First-principles data

r2SCAN ΔSCF on r2SCAN+rVV10 geometries predicts that a surface Al atom (bonded to 6 O; 0.7 Å below the adsorbate-free surface's top heavy atom) beside the adsorbed product of the step Hf(NEtMe)4 → Hf(NEtMe)3* + NEtMe* on bare α-Al2O3(0001) (coverage 0.73 per nm²) (remark: its lab check passed, but had no case like this; its calibration, in a metal, may not carry over; the product may have lower forms) has a core-level Al 2p3/2 binding energy (from the vacuum level of the adsorbate-free surface, calibrated to one measured line) of 78.57 eV.